Calculated properties

1. monoclinic BeCdSe$_{2}$ (beryllium cadmium selenide) (Cm, no. 8), external pressure of 0.5 GPa: r2SCAN cell length a 13.03 Å, lattice constant b 3.902 Å, unit-cell edge length c 7.045 Å, ρ 5.239 g cm⁻³, mean NN distance 2.336 Å, minimum first-shell coordination distance d$_{min}$ of Cd 2.619 Å